Compound & Space group & Case & Theory & Work function [eV] & expt. \\
\hline
alpha-TiAu & - & (110) surface & DFT (r2SCAN) & 4.56 & - \\
ScCoGe & Pnma & (112) surface, spin polarization neglected & DFT (PBEsol) & 4.00 & - \\
Zr$_4$Cu$_2$In$_5$ & I4/mmm & (001) surface & DFT (r2SCAN) & 3.76 & - \\
TlHfTe$_2$ & P$\bar{3}$m1 & (0001) surface & DFT (r2SCAN) & 2.77 & - \\
CaGa$_2$H$_2$ & P$\bar{3}$m1 & (01$\bar{1}$3) surface & r2SCAN+rVV10 & 3.78 & - \\
HfMoGe & Pnma & (210) surface & r2SCAN+rVV10 & 4.47 & - \\
CaCu$_4$P$_2$ & R$\bar{3}$m & (10$\bar{1}$1) surface & DFT (r2SCAN) & 3.93 & - \\
Ti$_3$SnN$_2$ & P6$_3$/mmc & (10$\bar{1}$0) surface & DFT (r2SCAN) & 3.35 & - \\
V (vanadium) & Im$\bar{3}$m & (110) surface & DFT (r2SCAN) & 4.87 & V (Im-3m): work function 4.3 eV (bulk) \\
NaAgGa$_6$ & P4/mmm & (211) surface & DFT (r2SCAN) & 3.91 & - \\
Cs$_4$BaI$_5$ & R$\bar{3}$m & (10$\bar{1}$7) surface & DFT (r2SCAN) & 1.79 & - \\
Rh$_2$Sn & Pnma & (001) surface & r2SCAN+rVV10 & 4.65 & - \\
WFeB & Pnma & (102) surface & DFT (r2SCAN) & 4.90 & - \\
MoCoB & Pnma & (013) surface, spin polarization neglected & DFT (r2SCAN) & 4.61 & - \\
Co$_2$Ga$_3$ & P$\bar{3}$m1 & (01$\bar{1}$2) surface, spin polarization neglected & DFT (LDA) & 4.91 & - \\
CaNiIn4 & Cmcm & (010) surface, no spin & DFT (r2SCAN) & 4.08 & - \\
Ag6Zn7 & R-3m & (11-26) surface & DFT (r2SCAN) & 4.31 & - \\
Pd$_5$Te$_2$ & C2/m & (010) surface & r2SCAN+rVV10 & 4.83 & - \\
Ta5N6 & P63/mcm & (11-23) surface & DFT (PBEsol) & 3.90 & - \\
Sc$_6$Fe$_2$Cd & Immm & (110) surface & DFT (r2SCAN) & 3.39 & - \\
Y$_2$Rh$_3$Ga$_5$ & Ibam & (130) surface & DFT (r2SCAN) & 3.92 & - \\
ScTi$_2$N$_2$ & C2/m & (010) surface & DFT (r2SCAN) & 3.11 & - \\
La$_3$Mg$_7$Tl$_4$ & C2/m & (100) surface & DFT (r2SCAN) & 3.03 & - \\
ZrBi & Cmcm & (041) surface & r2SCAN+rVV10 & 4.17 & - \\
Ba$_3$In & Pnma & (001) surface & DFT (r2SCAN) & 2.11 & - \\
La$_6$N$_5$ & C2/m & (10$\bar{1}$) surface & DFT (r2SCAN) & 2.14 & - \\
Zr$_2$TaC$_2$ & C2/c & (10$\bar{1}$) surface & DFT (r2SCAN) & 3.51 & - \\
Au$_4$Pb$_3$ & Cmcm & (011) surface & DFT (r2SCAN) & 3.93 & - \\
Ta$_2$Ga$_3$Al$_3$ & P$\bar{4}$m2 & (112) surface & DFT (r2SCAN) & 4.37 & - \\
LaAg$_2$Sb$_2$ & Cmcm & (150) surface & r2SCAN+rVV10 & 3.92 & - \\
ScTiAs & P4/nmm & (001) surface & r2SCAN+rVV10 & 2.45 & - \\
Sc$_5$Se$_5$S & C2/m & (010) surface & DFT (r2SCAN) & 3.38 & - \\